Computed values

DFT (PBE) run on PdNi3Ge2Si2 (Pm), +1.5% biaxial strain in the (010) plane, other dimensions held finished: DOS near EF (about ±0.2 eV) = 0.320 states/eV per atom, strain energy = 5.850 meV atom⁻¹, mean in-plane stress σ∥ (positive = tensile) = 4.231 GPa
DFT (r2SCAN) run on Mo2Ti2CN3 (P3m1) finished: DOS near EF (about ±0.2 eV) = 0.396 states/eV per atom, spin polarisation in the vicinity of the Fermi level = -31.44 %, maximum site-projected spin moment = 0.608 μB
DFT-LDA run on PbSnPF (Amm2) finished: DOS near EF (about ±0.2 eV) = 0.256 states/eV per atom, average electron speed at the Fermi level = 4.931 10⁵ m/s
DFT (PBEsol) run on SrN2 (I4/mmm) finished: DOS near EF (about ±0.2 eV) = 0.486 states/eV per atom, average electron speed at the Fermi level = 5.338 10⁵ m/s
PW91 run on Ir2Cu3Al3 (P-6m2) finished: DOS near EF (about ±0.2 eV) = 0.417 states/eV per atom
DFT (PBE) run on CsCl-type InBi finished: DOS near EF (about ±0.2 eV) = 0.620 states/eV per atom, average electron speed at the Fermi level = 10.96 10⁵ m/s, relative total energy (F-43m phase taken as zero) = 58.61 meV atom⁻¹
DFT-LDA run on AgSbSe2 (P4/mmm) finished: DOS near EF (about ±0.2 eV) = 0.276 states/eV per atom, average electron speed at the Fermi level = 4.390 10⁵ m/s
DFT-LDA run on AuSbPBr (P3m1) finished: DOS near EF (about ±0.2 eV) = 0.383 states/eV per atom
DFT (PBE) run on ZrMoN2 (R-3m), on the lattice of ZrTiN2 finished: DOS near EF (about ±0.2 eV) = 0.498 states/eV per atom, average electron speed at the Fermi level = 5.286 10⁵ m/s
DFT-LDA run on Ga2Al3N4As (R3m) (remark: doubtful) finished: DOS near EF (about ±0.2 eV) = 0.122 states/eV per atom
DFT (PBE) run on Ti2W5 (Fmmm), uniaxial strain ∥ [001]: +1.5% finished: DOS near EF (about ±0.2 eV) = 0.893 states/eV per atom
DFT (PBE) run on SrGeAs2 (P3m1) finished: DOS near EF (about ±0.2 eV) = 0.590 states/eV per atom, average electron speed at the Fermi level = 1.931 10⁵ m/s
revPBE run on PdPtTe2 (P-3m1), P = 3 GPa finished: DOS near EF (about ±0.2 eV) = 0.530 states/eV per atom
LDA (VWN) run on CoNi3Si4 (R3) finished: DOS near EF (about ±0.2 eV) = 0.281 states/eV per atom
DFT-LDA run on NaGe (Fd-3m) (remark: doubtful) finished: DOS near EF (about ±0.2 eV) = 0.330 states/eV per atom
DFT (PBE) run on Ag5AuIn2 (C222), +1.6% uniaxial strain along [010], other dimensions held (remark: doubtful: the k-mesh, or the interpolation on it, may be too coarse) finished: DOS near EF (about ±0.2 eV) = 0.293 states/eV per atom
DFT (PBE) run on RhCu3 (Cmme), at 4 GPa finished: DOS near EF (about ±0.2 eV) = 0.725 states/eV per atom
DFT (PBEsol) run on TiAu2 (I4/mmm) finished: DOS near EF (about ±0.2 eV) = 0.607 states/eV per atom, average electron speed at the Fermi level = 2.048 10⁵ m/s, spin polarisation in the vicinity of the Fermi level = 31.99 %, maximum site-projected spin moment = 0.227 μB
vdW-DF-cx run on HfV (P-6m2) finished: DOS near EF (about ±0.2 eV) = 1.389 states/eV per atom, average electron speed at the Fermi level = 2.435 10⁵ m/s, spin polarisation in the vicinity of the Fermi level = 46.39 %, maximum site-projected spin moment = 1.011 μB
DFT (PBEsol) run on PdAu (R-3m), +1% biaxial strain in the (0001) plane finished: DOS near EF (about ±0.2 eV) = 0.662 states/eV per atom, average electron speed at the Fermi level = 4.987 10⁵ m/s, strain energy = 2.560 meV atom⁻¹, mean in-plane stress σ∥ (positive = tensile) = 2.544 GPa
RPBE run on Ti2Nb2CN3 (Pmmm) (remark: doubtful: the k-mesh, or the interpolation on it, may be too coarse) finished: DOS near EF (about ±0.2 eV) = 0.403 states/eV per atom
DFT-LDA run on NbGa3 (I4/mmm) finished: DOS near EF (about ±0.2 eV) = 0.161 states/eV per atom, average electron speed at the Fermi level = 3.480 10⁵ m/s
DFT (PBE) run on CrRuCN (R3m) finished: DOS near EF (about ±0.2 eV) = 0.826 states/eV per atom, average electron speed at the Fermi level = 1.625 10⁵ m/s, spin polarisation in the vicinity of the Fermi level = 52.17 %, maximum site-projected spin moment = 1.957 μB
DFT (PBE) run on CoSi2 (P-3m1), lattice fixed to that of CoGe2 finished: DOS near EF (about ±0.2 eV) = 0.703 states/eV per atom, spin polarisation in the vicinity of the Fermi level = -19.00 %, maximum site-projected spin moment = 0.375 μB
PBE+D3(BJ) run on PbOS (P4/nmm), lattice fixed to that of MoOS finished: DOS near EF (about ±0.2 eV) = 0.538 states/eV per atom
DFT (PBE) run on L12 MnNi3 (Pm-3m), -1.5% biaxial strain in the (001) plane finished: DOS near EF (about ±0.2 eV) = 0.989 states/eV per atom, average electron speed at the Fermi level = 2.670 10⁵ m/s, spin polarisation in the vicinity of the Fermi level = 1.59 %, maximum site-projected spin moment = 3.144 μB, strain energy = 4.220 meV atom⁻¹, mean in-plane stress σ∥ (positive = tensile) = -3.910 GPa [expt.: unstrained MnNi3 (Pm-3m): ordered moment = 3.15 μB (for Mn, atomically ordered alloy, approximate value)]
DFT (PBE) run on NaMnSb (P4/nmm) (remark: not the ground state) finished: DOS near EF (about ±0.2 eV) = 0.625 states/eV per atom, spin polarisation in the vicinity of the Fermi level = -25.56 %, maximum site-projected spin moment = 3.698 μB [expt.: ordered moment = 4.08 μB (PbFCl type, for Mn, extrapolated to 0 K)]
revPBE run on rock salt InN (Fm-3m) (remark: doubtful) finished: DOS near EF (about ±0.2 eV) = 0.018 states/eV per atom
DFT (r2SCAN) run on Cu (Cmcm) finished: DOS near EF (about ±0.2 eV) = 0.262 states/eV per atom, average electron speed at the Fermi level = 10.60 10⁵ m/s, relative total energy (P63/mmc phase taken as zero) = 148.1 meV atom⁻¹
PBEsol+SOC run on Sn5Ge2Si3 (R3m), +3% strain along [0001], no Poisson relaxation finished: DOS near EF (about ±0.2 eV) = 0.123 states/eV per atom
DFT (PBEsol) run on Nb2Ta2CN3 (Cmmm) finished: DOS near EF (about ±0.2 eV) = 0.374 states/eV per atom
DFT (PBEsol) run on PbGeCTe, nanosheet finished: DOS near EF (about ±0.2 eV) = 0.220 states/eV per atom